| Formula | Symmetry | System | Functional | Remark | Result |
|---|---|---|---|---|---|
| orthorhombic Hf1 Rh3 Ta2 Zn6 | Cmm2 | - | HSE12 | - | electronic DOS in a window of about ±0.4 eV centered on the Fermi energy 0.292 states/eV per atom; enthalpy of mixing ΔH_mix from the P4mm end members TaRhZn₂ and HfRhZn₂ 12.27 meV/atom |
| La4Pt2Pd6Al7Ni | C2 | close pair | HISS | doubtful: it includes the strain energy of another functional's geometry | pair interaction energy E_int (negative values indicate attraction) -0.095 eV |
| trigonal Ca1 Cu2 P2 Sr1 | P-3m1 | (11-20) face, film thickness 8.0 Å | r2SCAN+rVV10 | - | conduction band minimum below the vacuum level 2.59 eV |
| rhombohedral Au1 Ni2 Sn4 | R-3m | (10-11) face, film thickness 10.9 Å | PBEsol | - | E_vac − E_F 4.39 eV |
| monoclinic Ni7 Pd3 | C2/m | (100) face, film thickness 6.4 Å | HSE06 | doubtful: the cells may be in different spin or electronic states, so their differences needn't come from the stated change | electronic DOS in a window of about ±0.2 eV centered on the Fermi energy 0.245 states/eV per atom; spin polarization near E_F -2.44 %; largest local magnetic moment (spin contribution) 1.218 μ_B |
| Ag1 In1 Ti1 | - | thin film exposing the (11-20) face, ~9 Å thick, outermost Ag replaced by Mg | PBEsol | - | magnetization M 0.14 μB/atom |
| monoclinic B1 S2 Se3 Y6 | C2/m | (010) face, film thickness 11.7 Å | r2SCAN | - | γ_surf 0.97 J m-2 |
| rhombohedral Co1 Rh2 Sc4 Zn1 | R-3m | - | r2SCAN+SOC | - | electronic DOS in a window of about ±0.4 eV centered on the Fermi energy 0.509 states/eV per atom |